First-principles data

elementary step SiCl(ads) + H(ads) → HCl(ads) + Si(ads) on Rh(100) by RPBE//rev-vdW-DF2 (remark: the path's real top is probably higher; probably too high; only an estimate, as no saddle converged; a reactant or product has no intact minimum) => barrier height from the separately adsorbed reactants 1.52 eV
Langmuir–Hinshelwood step MoO2I2* + B* → MoO2I* + BI* on the (110) surface of Mo precovered with 23.2 B per nm², A = 1.12 nm² by RPBE//rev-vdW-DF2 (remark: the path may rise further; only an estimate, as no saddle converged) => barrier height from the separately adsorbed reactants 0.72 eV
Langmuir–Hinshelwood step RuCl2(CO)3* + B* → RuCl(CO)3* + BCl* on the (0001) surface of Ru precovered with 23.9 B per nm², A = 1.59 nm² by rev-vdW-DF2 (remark: this method missed its lab check on clean surfaces' barriers; an adsorbed state may be short-lived; the barrier may be too high, as the path starts above the reactants' lowest state; the surface itself rearranges; the layer rearranges into a higher form than its reference, and a lower one may exist; the search may have missed a lower arrangement of the layer) => barrier height from the separately adsorbed reactants 2.10 eV
Langmuir–Hinshelwood step Ir(CH2CHCH2)(CO)3* + O* → Ir(CO)3* + CH2CH(CH2)O* on the (111) surface of Ir precovered with 7.4 O per nm², A = 1.61 nm² by r2SCAN+rVV10//rev-vdW-DF2 (remark: the same calculation in rev-vdW-DF2 missed its lab check on clean surfaces' barriers; a ligand is bound by another atom than usual; an adsorbed state may be short-lived; the barrier may be far too high, as the path may not begin at the reactant's lowest pose; a lower path, on which other bonds change too, may exist; the barrier may be too low, as DFT didn't follow the whole path; a lower path may have been missed) => barrier height from the separately adsorbed reactants 2.98 eV